DFT results

At the r2SCAN meta-GGA level, MnNi4Sn (C2/m) shows a net moment of 0.0 μB/atom.
At the r2SCAN meta-GGA level, Ni10Sn5P3 (P-1) shows an electrons per atom (filled shells, Ni 3d) of 8.9, a band centre from the Fermi level (filled shells, Ni 3d) of -2.38 eV, an electrons per atom (filled shells, Sn 5s) of 1.5, a band centre from the Fermi level (filled shells, Sn 5s) of -7.93 eV, an electrons per atom (filled shells, Sn 5p) of 2.8 and a band centre from the Fermi level (filled shells, Sn 5p) of -3.89 eV.
At the r2SCAN+U level, ScNi₂Ac₃O₉ (P3̄m1, #164) shows a volume of 12 Å³/atom.
According to r2SCAN meta-GGA, CuPSe (Pnma, #62) has an interband ε2 (3 eV) of 9.9 and an interband ε2 (5 eV) of 6.7.
At the r2SCAN+rVV10 level, Ca2CdBiP (Cmc21) shows a volume of 27 Å³/atom.
According to r2SCAN meta-GGA, AlPdSc (P6̄2m, #189) has a states at the Fermi level of 0.69 per eV per atom.
According to r2SCAN meta-GGA, Ga₂PdRh (P4/mmm, #123) has an absorption of a small sphere in water (400 to 700 nm) of 18 μm²/μm³ and an absorption of a small sphere in water (700 to 1350 nm) of 7.0 μm²/μm³.
According to HSE06 hybrid DFT, Cs2MgH4 (I4/mmm) has a theoretical band gap of 4.0 eV.
At the r2SCAN meta-GGA level, Ru₂Mg₃Y₂ (C2/m, #12) shows a shear modulus of 24.1 GPa, a Young's modulus of 64.3 GPa, a Poisson ratio of 0.33, a density of 4.92 g/cm³, a hydrostatic bulk modulus of 63.3 GPa and a universal anisotropy index of 0.72.
At the r2SCAN+rVV10 level, Sr2CaTe3 (Immm) shows a field gradient Vzz (Sr) of -0.44 ×10²¹ V/m², a field gradient's asymmetry (Sr) of 0.67, a quadrupole coupling size (Sr) of 3.26 MHz, a highest NQR line (Sr) of 0.524 MHz, a field gradient Vzz (Ca) of 0.62 ×10²¹ V/m² and a field gradient's asymmetry (Ca) of 0.38.
At the r2SCAN meta-GGA level, NbMg₂N₃ (C2/c, #15) shows a bulk modulus of 155 GPa.
At the r2SCAN meta-GGA level, Ru₂RhSr₃O₉ (P3̄m1, #164) shows an electrons per atom (filled shells, Rh 4d) of 7.1, a band centre from the Fermi level (filled shells, Rh 4d) of -3.64 eV, an electrons per atom (filled shells, Ru 4d) of 5.8, a band centre from the Fermi level (filled shells, Ru 4d) of -4.80 eV, an electrons per atom (filled shells, O 2p) of 5.0 and a band centre from the Fermi level (filled shells, O 2p) of -4.37 eV.
At the r2SCAN meta-GGA level, Pt₂Rh₅Ni₂ (C2/m, #12) shows a resistivity times mean free path along worst axis of 9.60 ×10⁻¹⁶ Ω m² and a spin polarisation of current of -24 %.
At the r2SCAN meta-GGA level, GaMn₂Ti₅ (I4/mmm, #139) shows an interband ε2 (3 eV) of 21 and an interband ε2 (5 eV) of 8.4.
According to r2SCAN meta-GGA, Ta₇DyO₁₉ (P6̄c2, #188) has a shear modulus of 58.1 GPa, a Young's modulus of 159 GPa, a Poisson ratio of 0.37, a density of 8.67 g/cm³, a hydrostatic bulk modulus of 202 GPa and a universal anisotropy index of 2.9.
According to r2SCAN meta-GGA, GaY₂SbO₇ (Imma, #74) has a gap slope with pressure of 37.8 meV/GPa, a theoretical gap slope with log volume of -7.25 eV, a theoretical least direct gap slope with log volume of -7.25 eV and a hydrostatic bulk modulus of 192 GPa.